Simulation summary

r²SCAN+rVV10 gives Tl₃Re₂OBr₁₀ (I4/mmm) a nearest neighbours (Re–O) of 1.84 Å, a nearest neighbours (Re–Br) of 2.50 Å and a nearest neighbours (Tl–Br) of 3.33 Å.
r2SCAN gives Ca2La2Ir (P4/mmm) a nearest neighbours (La–Ir) of 2.81 Å, a nearest neighbours (Ca–Ir) of 2.94 Å and a nearest neighbours (Ca–Ca) of 3.97 Å.
r2SCAN gives Ca₈Ir₂Pt (Cm) a nearest neighbours (Ca–Ir) of 2.83 Å and a nearest neighbours (Ca–Pt) of 2.99 Å.
r2SCAN gives CaAgAuSi₂ (I4̄m2) a nearest neighbours (Si–Si) of 2.30 Å, a nearest neighbours (Ag–Si) of 2.57 Å, a nearest neighbours (Au–Si) of 2.57 Å and a nearest neighbours (Ca–Si) of 3.24 Å.
r²SCAN+rVV10 gives C₅H₅CoN₂S₂ (P2₁/c) a nearest neighbours (C–H) of 1.08 Å, a nearest neighbours (N–S) of 1.56 Å and a nearest neighbours (Co–N) of 1.80 Å.
r2SCAN gives Hf2Mn3Ge (R-3m) a nearest neighbours (Mn–Mn) of 2.54 Å, a nearest neighbours (Mn–Ge) of 2.57 Å and a nearest neighbours (Hf–Mn) of 2.98 Å.
r2SCAN predicts that Y₆PdSe₅ (C2/m) has a nearest neighbours (Y–Pd) of 2.79 Å and a nearest neighbours (Y–Se) of 2.89 Å.
r²SCAN+rVV10 gives La₂CuTe₄ (P2₁/m) a nearest neighbours (Cu–Te) of 2.54 Å and a nearest neighbours (La–Te) of 3.20 Å.
r2SCAN gives MnFe6Al (Cmmm) a nearest neighbours (Mn–Fe) of 2.54 Å, a nearest neighbours (Fe–Al) of 2.55 Å and a nearest neighbours (Fe–Fe) of 2.56 Å.
r2SCAN gives HfCo₄Al (F4̄3m) a nearest neighbours (Co–Co) of 2.38 Å, a nearest neighbours (Co–Al) of 2.80 Å and a nearest neighbours (Hf–Co) of 2.80 Å.
r2SCAN predicts that K₂(H₆TeO₆)(NO₃)₂·2H₂O (P2₁/c) has a nearest neighbours (H–O) of 0.97 Å, a nearest neighbours (N–O) of 1.24 Å, a nearest neighbours (Te–O) of 1.92 Å and a nearest neighbours (K–O) of 2.65 Å.
r²SCAN+rVV10 gives In6IrSe2S (P1) a nearest neighbours (In–S) of 2.53 Å, a nearest neighbours (In–Ir) of 2.58 Å and a nearest neighbours (In–Se) of 2.70 Å.
r²SCAN+U predicts that Rb₂CuClF₃ (Aea2) has a nearest neighbours (Cu–F) of 1.90 Å, a nearest neighbours (Cu–Cl) of 2.35 Å and a nearest neighbours (Rb–F) of 2.88 Å.
r²SCAN+rVV10 gives Cs₂Cd₂S₃ (C2/m) a nearest neighbours (Cd–S) of 2.46 Å and a nearest neighbours (Cs–S) of 3.37 Å.
r2SCAN gives SrRu2Al2B (P4/mmm) a nearest neighbours (Ru–B) of 2.11 Å, a nearest neighbours (Ru–Al) of 2.54 Å and a nearest neighbours (Sr–B) of 2.87 Å.
r2SCAN predicts that Hf₄IrCu (Cmmm) has a nearest neighbours (Hf–Cu) of 2.82 Å and a nearest neighbours (Hf–Ir) of 2.82 Å.